Calculated properties

## Y2Mo4O15 in P2_1/c, O interstitial, under the most favorable growth conditions for the defect
r²SCAN with HSE06 band edges results
charge-state +1 formation energy (EF at the VB maximum): 0.78 eV